DFT results

Crystal & Symmetry & Method & Formation energy [eV per atom] \\
\hline
Ba$_2$TbWO$_6$ & Fm-3m, cubic & r²SCAN & -3.12 \\